Within PET-MAD-S 1.6 (machine-learned potential), CoNi₃Si₈ (R-3m) (ε_biax = +1% in the (0001) plane) is found to have an energy relative to the unstrained cell of 2.534 meV/atom and a mean in-plane stress, positive in tension of 3.121 GPa.

Within rigid-ion Morse (force field), ordered Ba₀.₅Ca₀.₅TiO₃ (P4mm) (ε_biax = +2% in the (001) plane) (remark: doubtful) is found to have an energy relative to the unstrained cell of 7.189 meV/atom and a mean in-plane stress, positive in tension of 4.614 GPa.

Within revPBE+D3(BJ), ZnSe (P4/nmm) (ε_biax = +1.5% in the (001) plane) is found to have an energy relative to the unstrained cell of 1.678 meV/atom and a mean in-plane stress, positive in tension of 0.866 GPa.

AgIn₄AuSn₄ (C2) (ε_biax = +1.6% in the (010) plane) was studied in PET-OMat-S (machine-learned potential), where its energy relative to the unstrained cell equals 1.712 meV/atom and its mean in-plane stress, positive in tension equals 0.594 GPa.